With ωB97M-V//ωB97X-D3(BJ), we obtain for gaseous Cu(HCOO)(acac) (acac: acetylacetonate) a ground-state spin multiplicity of 2.

With ωB97M-V//ωB97X-D3(BJ), we obtain for gaseous RhCp(NMe3)⁻ (anion of: (cyclopentadienyl)(trimethylamine)rhodium) (remark: a ground state's spin is unsure; the ion is at best metastable) a spin multiplicity of the ground state of 2.

Calculations on gaseous WCl5(NMe3) with ωB97M-V//PBE0-D3(BJ) yield a ground-state spin multiplicity of 2.

With ωB97M-V//ωB97X-D3(BJ), we obtain for gaseous CoBr2⁺ (cation of: cobalt dibromide) (remark: a ground state's spin is unsure) a spin multiplicity of the ground state of 5.

With ωB97M-V//ωB97X-D3(BJ), we obtain for gaseous NiCl2(C2H4) (name: dichloro(ethylene)nickel) a spin multiplicity of the ground state of 3.

With ωB97M-V//ωB97X-D3(BJ), we obtain for gaseous SiCpMe2⁻ (anion of: (cyclopentadienyl)dimethylsilicon) a spin multiplicity of the ground state of 1.

Calculations on gaseous MoO(Me-amd)⁻ (anion of: (N,N'-dimethylacetamidinato)oxomolybdenum) with ωB97M-V//ωB97X-D3(BJ) (remark: a ground state's spin is unsure) yield a spin multiplicity of the ground state of 3.

Calculations on gaseous MgMe⁻ (anion of: methylmagnesium) with ωB97M-V//ωB97X-D3(BJ) yield a spin multiplicity of the ground state of 1.

Calculations on gaseous GaCl(NMe3) (name: chloro(trimethylamine)gallium) with ωB97M-V//ωB97X-D3(BJ) yield a spin multiplicity of the ground state of 1.

With ωB97M-V//ωB97X-D3(BJ), we obtain for gaseous Ga(acac)2⁻ (rearranged, anion of: bis(acetylacetonato)gallium) a spin multiplicity of the ground state of 1.

With ωB97M-V//ωB97X-D3(BJ), we obtain for gaseous Bi(OMe)2⁻ (anion of: dimethoxobismuth) a spin multiplicity of the ground state of 1.

With ωB97M-V//ωB97X-D3(BJ), we obtain for gaseous V(OiPr)2 (name: diisopropoxovanadium) a spin multiplicity of the ground state of 4.

With ωB97M-V//ωB97X-D3(BJ), we obtain for gaseous WCl2(NH2)⁻ (anion of: amidodichlorotungsten) (remark: a ground state's spin is unsure) a spin multiplicity of the ground state of 3.

With ωB97M-V//ωB97X-D3(BJ), we obtain for gaseous TiCl(OH) (name: chloro(hydroxo)titanium) a spin multiplicity of the ground state of 3.

Calculations on gaseous CoCp(N2)⁺ (cation of: (cyclopentadienyl)(dinitrogen)cobalt) with ωB97M-V//ωB97X-D3(BJ) yield a spin multiplicity of the ground state of 4.

With ωB97M-V//ωB97X-D3(BJ), we obtain for gaseous ZrCl(OMe)2⁻ (anion of: chlorodimethoxozirconium) a spin multiplicity of the ground state of 1.